Simulation summary

* interstitial H in amorphous In-Ga oxide (In:Ga = 2:1), 180-atom sample no. 5, Fermi level at the conduction band minimum, against ½H2: HSE (remark: a learned potential made the glass; not checked against measurements) min. E_f over sites (charge state +1) -1.21 eV, formation energy at the most stable site in charge state -1 (hydride only at charge -1) 0.86 eV
* W (Im-3m), free-standing 0.46 nm thick (111) film, 5 atomic layers, 300 K, current along [1-21]: RPBE on rescaled r2SCAN geometries (remark: not checked against measurements; very sensitive to the Fermi level) ballistic conductance per unit width at E − EF = -0.2 eV 4.18 G₀/nm, ballistic conductance per unit width at E − EF = -0.1 eV 3.94 G₀/nm, ballistic conductance per unit width at E − EF = +0.1 eV 1.40 G₀/nm, ballistic conductance per unit width at E − EF = +0.2 eV 2.39 G₀/nm
* Si, cadmium interstitial defect, charge +1, spin 1/2, about Td symmetry, nucleus: Si with 4 Si at 2.34 to 2.47 Å and 1 Cd at 2.54 Å, 2.54 Å from the atom with the most spin, mean of 4 alike: HSE (remark: this charge is never the stable one; probably depends on the cell's size) net spin within the atom's Voronoi cell 0.024 electrons, local s-channel spin population (PAW-sphere projection) 0.006 electrons, p-projected spin magnetization within the atom's PAW sphere -0.002 electrons, atomic d spin population ρd (PAW sphere) 0.006 electrons
* amorphous InGaZnO4 of low density (5.53 g/cm³), O atom (bonded to 2 Ga and 1 Zn; 3.47 Å from the defect) at an O vacancy (charge +2; the missing O was bonded to 1 In and 3 Zn; nearest metals Zn at 2.1 Å, In at 2.2 Å, Zn at 2.7 Å, Zn at 2.8 Å and Ga at 3.3 Å): r²SCAN (remark: such values missed their lab check; a learned potential made the glass; the sign means little, as η is near 1) ¹⁷O quadrupole coupling C_Q (eQV_zz/h) 5.17 MHz, asymmetry ηQ of the quadrupole coupling tensor 0.93
* pristine (010) facet of Pnma NiSi (smallest lattice constant b), Si atom (in Cl2HSi; bonded to H and 2 Cl, and to Si of the surface) of reacted SiHCl3 (split into Cl2HSi (on Ni and Si) and Cl (on Si)), surface coverage 0.89 nm⁻²: RPBE ΔSCF on r2SCAN+rVV10 geometries (remark: not checked against measurements; the thin slab distorts; the surface is metastable, as it has a lower form; other products may be lower) Si 2p3/2 XPS chemical shift with respect to Si bound to H and 3 Cl in gas-phase SiHCl3, aligned to the vacuum level by adding the adsorbate-free surface's work function -3.44 eV
* the gas-phase ion-pair formation e⁻ + CoBr → Co⁺ + Br⁻ + e⁻: CCSD(T)//ωB97X-D3(BJ) (remark: not checked against measurements) thermochemical threshold at 0 K 7.64 eV
* the gas-phase reaction MoO2Br2 + cyclo[NHSiH2NHSiH2] → MoO(cyclo[NSiH2NHSiH2])(OH)Br2, second reactant: a molecular model of a silazane ring of two Si; surface modeled: silicon nitride: ωB97M-V//ωB97X-D3(BJ) (remark: not checked against measurements; a structure keeps a stray imaginary mode) enthalpy of reaction at 298 K -0.6 kJ mol⁻¹, ΔrG(100 °C, 1 bar) 61.4 kJ mol⁻¹, ΔrG(200 °C, 1 bar) 78.8 kJ mol⁻¹, ΔrG(300 °C, 1 bar) 96.1 kJ mol⁻¹, ΔrG(400 °C, 1 bar) 113.3 kJ mol⁻¹
* the gas-phase dissociation SeCl(OEt)⁺ → Se(OEt)⁺ + Cl: ωB97M-V//ωB97X-D3(BJ) (remark: not checked against measurements) dissociation energy at 0 K 2.64 eV
* 4H-SiC (P63mc), interstitial Si, in its lowest form at each charge: HSE (remark: not checked against measurements) lowest eigenvalue of the elastic dipole tensor in charge state -2, with the Fermi level at the VBM (positive for lattice expansion) 17.2 eV, intermediate principal value of the elastic dipole tensor (positive = expansive) for charge state -2, Fermi level at the VBM 28.1 eV, largest elastic dipole eigenvalue at charge -2, Fermi energy at the valence-band maximum (positive if the lattice expands) 46.9 eV
* SnCl3 + rearranged SiH3O⁺ + 2e⁻ channel in the electron ionization of gas-phase SnCl3(OSiH3): PBE0-D3(BJ)//ωB97X-D3(BJ) (remark: not checked against measurements) thermochemical threshold at 0 K 9.88 eV
* amorphous WO3 with 4.1 OH per nm² (a model of tungsten's native oxide), reaction O-H* + MoOF4 → O-MoOF3* + HF, 1.46 nm² cell, gas at 10 Pa: transition-state theory on HSE06-D3(BJ)//r2SCAN+rVV10 (remark: r2SCAN+rVV10 missed its lab check on sticking probabilities; an unconfirmed saddle; one patch of a glass that a learned potential made; with estimated vibrations) Arrhenius activation energy at 250 °C, relative to the adsorbed state 0.44 eV, log10(k/s⁻¹) from the adsorbed state at 250 °C 8.9, log kb (base 10, backward reaction, s⁻¹) at 250 °C 12.8, log10 of the reactive sticking probability at 250 °C -0.3
* SiCl3F adsorbed on C54-TiSi2(111) with Si termination: optB88-vdW//rev-vdW-DF2 (remark: the same calculation in rev-vdW-DF2 missed its lab check on binding energies) harmonic-oscillator adsorption free energy at 10 Pa, 200 °C 0.73 eV, harmonic-oscillator adsorption free energy at 10 Pa, 300 °C 0.97 eV, harmonic-oscillator adsorption free energy at 10 Pa, 400 °C 1.21 eV
* α-quartz SiO2 (P3221), Al on Si's site next to Ga on Si's site, charge -1, C1 symmetry, atom: the defect's Al, with 4 O as neighbours: RPBE at r2SCAN's lattice highest single-atom vibrational wavenumber with all other atoms frozen 576 cm-1
* e + SeH → Se+ + H- + e (ion-pair production, gas phase): r2SCAN-D4//ωB97X-D3(BJ) (remark: not checked against measurements) thermochemical threshold at 0 K 12.36 eV
* Au (Fm-3m), exchange of a solute Cu atom with a neighboring Au vacancy, jump distance 2.92 Å, fractional displacement (0, 0.5, 0.5): RPBE + a wind-force scattering model (remark: the same calculation in r2SCAN missed its lab check) wind effective charge–resistivity product K for current along the hop direction (negative if the atom is pushed with the electrons) -41 uOhm cm
* bond scission of adsorbed CCHCH(O)CHCHC that gives CCHCHC(O)CHC* and H* on ruthenium (10-15): rev-vdW-DF2 (remark: this method missed its lab check) forward activation barrier from the adsorbed reactant 1.06 eV
* bond scission of adsorbed CHC(O)CHC(C)O that gives CC(O)CHC(C)O* and H* on molybdenum (111): rev-vdW-DF2 length of the breaking C-H bond in the transition state 1.41 Å, absolute value of the transition-state imaginary frequency, frozen slab 738 cm-1, net atomic Bader charges summed over the adsorbate in the transition state -3.05 e, ΔZPE‡ (forward) -0.18 eV
* a-AlN, reaction Al-N + NH3 → Al-NH2 + H-N of one molecule with one Al-N bond, bond with the minimum transition-state energy among those sampled: r2SCAN on r2SCAN+rVV10 geometries (remark: barely checked against measurements; a learned potential made the glass; probably about 0.2 eV too low, to judge by coupled cluster on molecules; the search is unsure in glasses with a metal; the molecule may have easier ways to react; the attacked bond doesn't fully break; includes the molecule's move from another atom, where it may react more easily) reaction barrier measured from the molecule's most stable state beside the bond 0.11 eV
* gas-phase reaction Si(SiCl3)(OMe)3 → Si(OMe)3 + SiCl3: a collision-limit estimate on PBE0-D3(BJ) (remark: not checked against measurements) log10 of an upper bound on the high-pressure rate constant in s⁻¹ at 200 °C -16.8, log10 of an upper bound on the high-pressure rate constant in s⁻¹ at 300 °C -10.4, log10 of an upper bound on the high-pressure rate constant in s⁻¹ at 400 °C -5.8
* fluorinated bixbyite In2O3(111), F areal density 3.4 × 10¹⁴ cm⁻², reaction In* + 3 F* + 3 Zn(C2H5)2(g) → In vacancy + In(C2H5)3(g) + 3 ZnF(C2H5)(g) at a top In atom (originally bonded to 3 O and 3 F), 1.78 nm^2 surface supercell: r2SCAN+rVV10 (remark: this method missed its lab check on which materials etch) overall reaction energy per atom removed 5.64 eV
* the gas-phase reaction Al(CH3CH(CH3)O)(CH3)2 + Si(NH2)4 → Al(NHSi(NH2)3)(CH3)2 + CH3CH(CH3)OH, second reactant: a molecular model of an amino group; surface modeled: silicon nitride: PBE0-D3(BJ)//ωB97X-D3(BJ) (remark: not checked against measurements; the new group bends back onto the metal, which a surface may not allow) enthalpy of reaction at 298 K -18.5 kJ mol⁻¹
* amorphous oxide with a metal composition of In:Ga:Zn = 4:2:3, Zn atom (neighbours O at 1.95, 1.96, 1.97 and 2.07 Å; nearest metal Zn at 2.93 Å; 2.36 Å from the defect) at an O vacancy (charge +2; the missing O was bonded to 2 In and 2 Zn; nearest metals In at 2.2 Å, Zn at 2.3 Å, Zn at 2.4 Å, In at 2.5 Å and In at 3.4 Å): r²SCAN (remark: such values missed their lab check; a learned potential made the glass) C_Q (e²qQ/h) of ⁶⁷Zn 37.2 MHz, asymmetry ηQ of the quadrupole coupling tensor 0.10
* reactant complex of the gas-phase oxidative addition Rh(C2H4)(acac) + SiH2Cl2 → Rh(SiH2Cl)(C2H4)(acac)Cl, singlet; acac: acetylacetonate: ωB97X-D3(BJ) Si–Cl separation for the bond that undergoes scission in the reaction 2.07 Å, bond order (Mayer) of the Si–Cl bond broken on going from reactants to products 1.10, Rh–Si distance (bond formed in the reaction) 2.23 Å, Rh-Si Mayer bond order (bond formed by the reaction) 0.92, Rh–Cl distance (bond formed in the reaction) 3.39 Å, Rh-Cl Mayer bond order (bond formed by the reaction) 0.06
* single gas-phase pair of neutral Cu and Pt atoms, lowest electronic state found, classical scattering, repulsive part of the potential, vs. center-of-mass energy: scalar-relativistic Hartree-Fock (remark: not checked against measurements) diffusion cross section at 100 eV 4.43 Å², diffusion cross section at 300 eV 2.84 Å², diffusion cross section at 1000 eV 1.63 Å², diffusion cross section at 3000 eV 0.922 Å²